Computed values

r2SCAN run on Pd5Cu4 in I4/mmm, no. 139, point defect Cu(Pd)⁰ (next to 6 Cu and 6 Pd), 27-atom cell, Cu-rich finished: defect formation energy = -0.26 eV
r2SCAN run on Fe4TiSi3 in P4/mmm, no. 123, point defect P(Si) (site 1 of 3), 1 in 12 finished: a-axis lattice constant = 3.926 Å, c-axis length = 5.538 Å, mean dopant-site bond length (CN = 8) = 2.344 Å, ΔV/V (per-atom volumes) = -0.168 %